Calculated properties

- intermetallic ScAl2 [Fd-3m, #227], lattice fixed to that of ScCo2: DFT (PBE) density of states N(E) averaged over approximately E_F ± 0.2 eV 0.578 states/eV per atom